First-principles data

AlZr3 in Pm-3m, cubic, Zr-Al divacancy
functional: RPBE
remark: the same calculation in r2SCAN missed its lab check on diffusion in compounds
effective formation energy (stoichiometric crystal at 300 °C): 3.94 eV

gas-phase reaction HfCl4 + Si(OOH)(OSiH3)3 → Hf(OOSi(OSiH3)3)Cl3 + HCl, second reactant: a molecular model of a hydroperoxide; surface modeled: silica
functional: PW6B95-D3(BJ)//ωB97X-D3(BJ)
remark: not checked against measurements; the new group bends back onto the metal, which a surface may not allow
reaction enthalpy at 298 K: -41.0 kJ/mol